Calculated properties

When ZnB3O4(OH)3 [P21/c] is calculated with r2SCAN, the average Bader volume of Zn is 10.5 Å³, the average Bader volume of H is 1.7 Å³, the average Bader volume of B is 1.3 Å³ and the average Bader volume of O is 14.6 Å³.

When Ca2MnAlO6 [P21/c] is calculated with r²SCAN+U, the average Bader volume of Ca is 11.1 Å³, the average Bader volume of Mn is 6.3 Å³, the average Bader volume of Al is 3.0 Å³ and the average Bader volume of O is 11.9 Å³.